Calculations on Mo3Ta3C2N [P3] with DFT-LDA (remark: doubtful: it includes the strain energy of another functional's geometry) yield a ΔH_f of -0.64 eV/atom.
With DFT-LDA, we obtain for BaSrCa2Sn2 [Pmn21] (+3.6% shear strain between [001] and [100]) (remark: doubtful: the gap is so narrow that the bands may be inverted) a harmonic average of the effective mass of holes over crystal directions of 0.371 m₀.
Calculations on Be3InPBi2 [P-6m2] with r2SCAN meta-GGA yield a density of states N(E) averaged over approximately E_F ± 0.2 eV of 0.341 states/eV per atom.
Calculations on Sn4Ta3Zr3 [Amm2] with PET-OMat-S (machine-learned potential) yield an average volume per atom of 21.3 Å^3/atom.
With GFN1-xTB (tight binding), we obtain for Si3C [R3m] (-3% uniaxial strain along [0001]) (remark: doubtful: it relaxed to a cell whose proportions differ from the given one's by over 8%) an average volume per atom of 16.1 Å^3/atom.
Calculations on AlB2N3 [R32] (at a pressure of 0.5 GPa) with HSE06 hybrid DFT yield a theoretical band gap of 3.40 eV.
Calculations on Pb2ZrTiO6 [Amm2] (+2% uniaxial strain along [100]) with DFT (PBEsol) yield a length of lattice vector a of 4.096 Å, a b of 7.981 Å, a unit-cell parameter c of 8.282 Å, a ρ of 7.967 g/cm3, an average nearest-neighbor distance of 2.038 Å and a d_min(Pb–first shell) of 2.426 Å.
Measurements on Cu2Se (cubic, Fm-3m) at ambient pressure find a band gap of 1.4 eV (indirect). Calculations on cuprous selenide (Cu2Se) [Pn-3m] (at a pressure of 4.5 GPa) with revPBE yield a theoretical band gap of 1.63 eV.
Calculations on Zr2BiNaO6 [P4mm] with HSE06 hybrid DFT yield a theoretical band gap of 4.11 eV.
Calculations on SnGeSi2O8 [Cmm2] with rigid-ion Morse (force field) yield an average volume per atom of 9.5 Å^3/atom.
Calculations on AgW6 [Fmmm] (+1.6% equibiaxial strain in (100), other strain components zero) with DFT (PBE) yield a density of states N(E) averaged over approximately E_F ± 0.2 eV of 0.556 states/eV per atom and a direction-averaged in-plane stress σ_ip (positive for tension) of 7.999 GPa.
With rev-vdW-DF2, we obtain for manganese phosphorus trisulfide (MnPS3) [C2/m] (+3% equibiaxial strain in (001), other strain components zero) a total magnetic moment per atom of 0.00 μB/atom.
Calculations on BiHg2Cl [R3m] with revPBE+D3(BJ) yield a ΔH_f of -0.06 eV/atom.
Calculations on AlGa2ScO6 [R-3] (R-3 atomic arrangement with 100% mixed pairs) with DFT (PBEsol) (remark: doubtful) yield a harmonic average of the effective mass of holes over crystal directions of 2.117 m₀.
With DFT (PBEsol), we obtain for CoCuAl [Imma] (at 4 GPa) an average volume per atom of 11.9 Å^3/atom.
Calculations on GaAlIn2Se6 [Cm] with MACE-MPA-0+D3(BJ) (machine-learned potential) yield a G_H of 19.23 GPa, an E_Hill of 51.28 GPa, a Poisson's ratio from the Hill-averaged bulk and shear moduli of 0.333, a longitudinal wave velocity of the polycrystalline aggregate of 3.745 km/s, a transverse sound velocity v_t of the polycrystalline aggregate of 1.874 km/s and a Debye characteristic temperature from elastic data of 216.2 K.
Calculations on Zn2InAl3O8 [Cm] (-4.5% biaxial strain in the (010) plane, other dimensions held) with DFT (PBE) yield a strain energy E_s of 61.39 meV atom⁻¹ and a direction-averaged in-plane stress σ_ip (positive for tension) of -22.24 GPa.
With HSE06 hybrid DFT, we obtain for KLiSO [P3m1] a theoretical minimum direct band gap of 1.888 eV.
With r2SCAN meta-GGA, we obtain for InAuAgPd [P3m1] a density of states N(E) averaged over approximately E_F ± 0.2 eV of 0.323 states/eV per atom and a ⟨v_F⟩ of 9.355 10⁵ m/s.
With PBE+D3(BJ), we obtain for tetradymite-type Sb2SeTe2 (+2% equibiaxial strain in (0001), other strain components zero) a minimum optical phonon frequency ω_min at the Γ point (imaginary modes negative) of 46.44 1/cm.
With DFT (PBEsol), we obtain for TaNbRu2 [P4/mmm] (+3% biaxial strain in the (100) plane) (remark: doubtful) a ⟨v_F⟩ of 3.707 10⁵ m/s and a strain energy E_s of 36.54 meV atom⁻¹.
Measurements on GaAs0.75Sb0.25 (alloy, F-43m) find a band gap of 1.08 eV (film, 300 K, photoemission). With DFT (PBEsol), we obtain for Ga4SbAs3 [P-43m] (under uniaxial strain of +1.5% in the [110] direction) (remark: doubtful: the gap is so narrow that the bands may be crossed or inverted) a theoretical minimum direct band gap of 0.028 eV.
With PET-OMAD-S (machine-learned potential), we obtain for HgGa [P2_13] (under uniaxial strain of -2% in the [001] direction) (remark: doubtful) an average volume per atom of 21.6 Å^3/atom.
With r2SCAN+rVV10, we obtain for In3Se2S [Cm] (remark: doubtful: it includes the strain energy of another functional's geometry) a ΔH_f of -0.67 eV/atom.